crystal & space group & case & theory & remark & result \\
\hline
IGZO (InGaZnO$_{4}$) & P2/m, monoclinic & defect pair of the H interstitial and an O-site vacancy ($\mathrm{H_{i}}$–$\mathrm{V_{O}}$), with an ordered cation distribution, O site with local environment 1 Ga + 3 In, mean neighbour distance 2.15 Å, net spin moment 0 μB when the charge is +3 and 1 μB when it is +2, in a metastable geometry when it is +2 & DD-r²SCAN & one charge is never the lowest (negative U); the pair isn't bound at some charges; an unsure charge correction; such barriers missed their lab check, and real ones can be far lower & classical activation energy for hole capture at charge +2, from the CC diagram 1.18 eV \\
O at the Σ13 (510)[001] symmetric tilt grain boundary in bcc Mo & - & most energetically favourable interstice, solute density of one atom per 0.76 nm² & DFT-r2SCAN & this method missed its lab check & E$_{seg}$ relative to an interstitial site in bulk Mo (negative if bound) -2.62 eV \\
gallium arsenide (GaAs) & F$\bar{4}$3m, cubic & shear plane (110), shear direction [001], remaining stresses zero & HSE06 on r²SCAN geometries & the same calculation in r2SCAN missed its lab check; a rough estimate, from a coarse k-mesh & τ$_{ideal}$ (est. at r2SCAN γ$_{peak}$) 15.5 GPa \\
amorphous mixed oxide of indium, gallium and zinc in the atomic proportions 1:4:1 & - & H atom (neighbours Zn at 1.75 Å (which has 5 O), Ga at 2.13 Å (4 O); nearest O at 2.22 and 2.32 Å) with the most spin in its sphere at interstitial H (charge 0; as H on metal; nearest metals Zn at 1.7 Å, Ga at 2.1 Å, Ga at 2.6 Å, Ga at 2.7 Å and Ga at 3.1 Å) & HSE06 on r²SCAN geometries & a learned potential made the glass; this form is never the stable one in HSE06 & s-orbital spin population in the atom's PAW sphere 0.279 electrons \\
isolated neutral S–Ar diatomic system & - & ΔE = E$_{pair}$ − ΣE_atom, lowest electronic state identified & scalar-relativistic ωB97M-V & not checked against measurements & V(r = 0.15 Å) 10227.9 eV; V(r = 0.2 Å) 5877.1 eV; V(r = 0.25 Å) 3718.8 eV; V(r = 0.3 Å) 2559.8 eV; V(r = 0.35 Å) 1819.6 eV; V(r = 0.4 Å) 1290.0 eV \\
L10 PtCd & - & - & DFT-PBEsol & not checked against measurements & ρ₀λ product along a (constant mean free path approximation) 12.3 ×10⁻¹⁶ Ω m²; (ρ₀λ)_c, constant mean free path 8.87 ×10⁻¹⁶ Ω m²; direction-averaged ρ₀λ product (constant mean free path approximation) 10.9 ×10⁻¹⁶ Ω m² \\
H-covered Si(001)-2×1 & - & reaction BCl3(g) + H* → BCl2* + HCl(g) (exchange with a surface group; the two bonds swap partners) at a surface Ge atom next to Ge, 2.36 nm² cell & ωB97M-V//r²SCAN+rVV10 & not checked against measurements & forward reaction barrier from the adsorbed state 1.65 eV; saddle-point energy relative to the separated reactants 1.33 eV; reverse barrier from the adsorbed products 1.03 eV; effective energy barrier including the desorption step (largest climb from any state to any later state) 1.65 eV \\
alpha-quartz silica & P3$_{2}$21, trigonal & defect pair of N on the O site and Al on the Si site ($\mathrm{N_{O}}$–$\mathrm{Al_{Si}}$), charge 0, spin 1, about C1 symmetry, nucleus: O with 1 Si at 1.59 Å and 1 Al at 1.70 Å, 2.71 Å from the atom with the most spin & r²SCAN on HSE06 geometries & - & ¹⁷O quadrupole coupling constant -3.07 MHz; spin-up minus spin-down electron count in the atom's Voronoi cell 0.066 electrons \\
Fe grown pseudomorphically on Re(0001) & - & - & DFT-PBEsol & the same calculation in r2SCAN+rVV10 missed its lab check on wetting; a layer relaxed to another structure in this method & energy cost per film atom of growing monolayer 1 from strain-free bulk metal (negative when wetting is favoured) 0.24 eV; formation energy per atom of monolayer 2 relative to the unstrained bulk metal 0.12 eV; formation energy of the first monolayer per unit area, from the bulk metal and the bare substrate 0.60 J/m²; first-layer binding energy per atom with respect to isolated gas-phase atoms (positive if bound) 5.41 eV; first-monolayer subsurface energy relative to the surface overlayer, per atom (negative if burial is favoured) 0.17 eV \\
reaction SiF$_{3}$(O$_{2}$CH)(g) → SiF$_{3}$(g) + O$_{2}$CH(g) & - & - & ωB97M-V//ωB97X-D3(BJ) & not checked against measurements & bond strength (BDE, 0 K) 5.51 eV \\
rhodium aluminide (RhAl) & Pm$\bar{3}$m, cubic & diffusion of interstitial F, at the highest-energy saddle point for 3D diffusion, F coordinated by 3 Al and 2 Rh & DFT-r2SCAN & - & nearest F–Al separation 1.77 Å; nearest F–Rh separation 2.06 Å; distance between the F atom and the closest Al site of the perfect lattice 1.50 Å; F hop length 2.11 Å \\
the reaction Ni(NO)* → Ni* + NO* on Ni-terminated δ-Ni2Si(100) (axes b < a < c) & - & - & rev-vdW-DF2 & this method missed its lab check; an earlier saddle may be higher & barrier height from the adsorbed reactant to the transition state 0.39 eV \\
N2 adsorbed on bare CoSi2(111), ending in a Si-Co-Si trilayer & - & coverage 0.91 per nm², intact & r²SCAN+rVV10 & - & surface deformation energy 0.47 eV; molecular deformation energy on adsorption 0.03 eV; E$_{int}$ between the deformed adsorbate and surface -0.94 eV; non-local van der Waals contribution to the adsorption energy -0.14 eV; change in zero-point energy upon adsorption 0.07 eV; highest-frequency harmonic mode of the adsorbate 2202 cm^-1 \\
single Zn-for-Mo substitution 4.6 Å deep in the Si-terminated (10$\bar{1}$1) slab of hexagonal MoSi$_{2}$ & - & - & RPBE on rescaled rev-vdW-DF2 geometries & the same calculation in rev-vdW-DF2 missed its lab check on pure metals & substitution energy E$_{sub}$ (Zn on the Mo site, elemental solid reference states) 3.33 eV \\
β-silicon nitride & - & defect pair of a N-site vacancy and C on the N site ($\mathrm{V_{N}}$–$\mathrm{C_{N}}$), most stable geometry for each charge state & DFT-HSE06 & the supercell may bias an open shell's anisotropy; not checked against measurements & dΔE_f/dε for (001) in-plane biaxial strain (positive in tension), q = -1, ε$_{F}$ = 0 at the VBM 13 meV/%; strain derivative of the defect formation energy for uniaxial stress along [100] (tensile strain positive), charge state -1, E$_{F}$ at the VBM, minimum over defect orientations -114 meV/%; formation energy change per unit tensile strain under [100] uniaxial stress, highest value over orientations, q = -1, E$_{F}$ at the valence band maximum 113 meV/% \\
acetylacetone (enol) adsorbed on fluorinated α-Al2O3(0001), with 15.3 bridging F per nm² & - & molecular adsorption, coverage 0.73 nm⁻² & r²SCAN+rVV10 & not checked against measurements & adsorption energy (negative if bound) -0.48 eV \\
silicon-rich hydrogenated amorphous silicon nitride (SiN:H) with 13% H (modelled as Si52N56H16) & - & reaction Si-N + NH3 → Si-NH2 + H-N of one molecule with one Si-N bond, at one 1.78 Å bond picked as typical, with the attacked Si bonded to 3 N and 1 Si, and the leaving N to 3 Si at angles of 116° and 122° to the bond & r²SCAN+rVV10 & the glass is a bond-switching model; the attacked bond doesn't fully break & ZPE of the transition state minus that of the free gas and the empty glass 0.00 eV; ΔE$_{ZPE}$ for the reaction (starting from the free gas and the empty glass) 0.13 eV \\
wurtzite cadmium sulfide & - & F on the S site ($\mathrm{F_{S}}$) & r²SCAN+rVV10 with HSE06 band edges & this method missed its lab check & (+/−) charge transition level above the VBM 2.03 eV; (+/−) charge transition level below the CBM 0.20 eV \\
anatase TiO2 with 2 B for Ti and 1 O vacancy in 12 formula units & - & lowest arrangement found, stress-free, space group P1, the ideal anatase cell's axes a ≤ b & r²SCAN+rVV10 & this method missed its lab check & soft-mode frequency along the a axis 281 cm^-1; frequency of the soft mode polarized along b 264 cm^-1; soft-mode frequency (E ∥ c) 321 cm^-1; soft-mode fraction of the ionic dielectric constant along a 0.12; relative weight of the soft mode in the phonon part of the permittivity (E ∥ b) 0.12; fractional soft-mode contribution to ε$_{ion}$ along c 0.10 \\
asymmetric 43.2° grain boundary (5 -8 4)/(-10 -2 1) (Σ35) in fcc Cu & - & - & DFT-r2SCAN & - & largest Voronoi-vertex distance to the nearest nucleus 2.03 Å \\
Au$_{2}$Be & I4/mmm, tetragonal & - & PBEsol + Boltzmann transport with electron-phonon scattering & the same calculation in r2SCAN missed its lab check & a-axis phonon-limited resistivity at 295 K 6.72 μΩ-cm; ρ$_{ph}$ along the c axis at 295 K 6.87 μΩ-cm; phonon-limited electrical resistivity at 295 K from the direction-averaged conductivity 6.77 μΩ-cm; electron mean free path λ at 295 K, from the ρλ product and the phonon-limited resistivity 12.7 nm \\
HfO$_{2}$ in the polar orthorhombic Pca2_1 structure with Y replacing 6.25% of the cations and O vacancies on 1.56% (compensating) and 1.56% (uncompensated) of the O sites & - & stress-free, one SQS (Hf$_{30}$Y$_{2}$O$_{62}$), homogeneous switching, polar layers become spacers and spacers become polar & DFT-PBEsol & the same calculation in r2SCAN+rVV10 missed its lab check; real films switch at far lower fields & theoretical intrinsic coercivity from the steepest slope of the polarization-reversal path, forward 14.0 MV/cm; intrinsic E$_{c}$ from the steepest slope of the path (backward) 9.4 MV/cm \\
gas-phase dissociative electron attachment e⁻ + MoCl(PMe3) → Mo(PMe3)⁻ + Cl & - & - & r²SCAN-D4//ωB97X-D3(BJ) & not checked against measurements & E$_{th}$ (thermochemical, 0 K) 4.97 eV \\
reaction Ti(N(CH3)2)Cl2* → Ti(N(CH3)2)Cl* + Cl* on Al-terminated Al3Ti(110) & - & - & RPBE//rev-vdW-DF2 & - & barrier height from the adsorbed reactant to the transition state 0.43 eV \\
diamond (carbon) & - & divacancy (V2) ($\mathrm{V_{C}}$–$\mathrm{V_{C}}$), most stable geometry for each charge state & DD-r²SCAN & the spin is unsure & minimum principal component of the elastic dipole tensor, charge state -1, Fermi level at the valence band maximum (positive for expansion) -4.1 eV; elastic dipole tensor, middle principal component, q = -1, E$_{F}$ at VBM, positive if the defect expands the lattice -0.8 eV; highest elastic dipole principal value for the defect with charge -1, Fermi level at the top of the valence band (expansion positive) 5.4 eV \\
gas-phase dissociative electron attachment e⁻ + ZnMe(SMe) → Zn(SMe) + CH3⁻ & - & - & r²SCAN-D4//ωB97X-D3(BJ) & not checked against measurements & E$_{th}$ (thermochemical, 0 K) 3.02 eV \\
gas-phase reaction AlBrI2 → AlI2 + Br & - & - & a collision-limit estimate on r²SCAN-D4//PBE0-D3(BJ) with Lindemann falloff & not checked against measurements & log10 of the upper limit to the rate constant in s⁻¹ at 300 °C in 100 Pa of N$_{2}$ -21.8 \\
surface step NH$_{3}$* + I* ⟶ NH$_{2}$* + HI* on NbSi$_{2}$(10$\bar{1}$2) terminated by Si & - & - & harmonic transition-state theory on rev-vdW-DF2 & this method missed its lab check on barriers & log10 of the forward rate constant in s⁻¹ at 200 °C, per site at unit coverages -0.1; log10 of the forward rate constant in s⁻¹ at 300 °C, per site at unit coverages 2.1; log10 of the forward rate constant in s⁻¹ at 400 °C, per site at unit coverages 3.7; base-10 logarithm of the per-site reverse rate constant in s⁻¹ at 300 °C and unit coverages 9.1 \\
Pt(MeCp)Me3 adsorbed on bare cubic TaN(100), distorted & - & molecular adsorption, coverage 0.65 nm⁻² & r²SCAN+rVV10 & this method missed its lab check; partly dissociated, with a bond stretched by over 18%; the thin slab distorts; the surface is metastable, as it has a lower form & adsorption energy (negative if bound) -3.09 eV \\
isolated slab with 6 metal-atom layers built from bulk ferroelectric Pca21 HfO$_{2}$ in the (001) orientation & - & polar direction c, N-for-O substitution on the positive side and F-for-O on the negative side, each at 1 per 26 Å² & r²SCAN+rVV10 & not checked against measurements & cation Bader charge averaged over cation layer 1 (layer 1 at the positive polar face) 2.49 e; cation Bader charge averaged over cation layer 2 (layer 1 at the positive polar face) 2.59 e; cation Bader charge averaged over cation layer 3 (layer 1 at the positive polar face) 2.66 e; cation Bader charge averaged over cation layer 4 (layer 1 at the positive polar face) 2.66 e; cation Bader charge averaged over cation layer 5 (layer 1 at the positive polar face) 2.66 e; cation Bader charge averaged over cation layer 6 (layer 1 at the positive polar face) 2.64 e \\
reaction Ta((CH3)3CN)(N(CH3)2)2* → Ta((CH3)3CN)(N(CH3)2)* + N(CH3)2* on Al-terminated Al3Ta(110) & - & - & harmonic transition-state theory on RPBE//rev-vdW-DF2 & - & decadic logarithm of the forward rate coefficient in s⁻¹ at 200 °C 5.5; decadic logarithm of the forward rate coefficient in s⁻¹ at 300 °C 6.9; decadic logarithm of the forward rate coefficient in s⁻¹ at 400 °C 7.8; base-10 logarithm of the per-site reverse rate constant in s⁻¹ at 300 °C and unit coverages 1.8 \\
surface dissociation step CH$_{3}$CH* + * → CH$_{2}$CH* + H* on Co/Si-terminated CoSi(100) & - & - & r²SCAN+rVV10//rev-vdW-DF2 & the same calculation in rev-vdW-DF2 missed its lab check; the slab's lower magnetic state isn't used & barrier height from the adsorbed reactant to the transition state 0.28 eV \\